Calculated properties

LDA run on Cl2O2W (Pmc2_1), (100)-plane biaxial strain: -3% (remark: without LO-TO splitting) finished: maximum zone-center phonon frequency (no LO-TO splitting) = 1108 cm^-1
r²SCAN run on CsCuSe (Cmcm), +2.4% uniaxial strain along [100] (remark: without LO-TO splitting) finished: maximum zone-center phonon frequency (no LO-TO splitting) = 333 cm^-1